NbB2 [P6/mmm], Sb migration by the interstitial mechanism | r2SCAN | magnetic moment of Sb in the lowest-energy state: 0 μ_B | ΔV_rel (ground state): 32.2 Å³ | shortest Sb-B distance in the lowest-energy state: 2.12 Å | shortest Sb-Nb distance in the lowest-energy state: 2.67 Å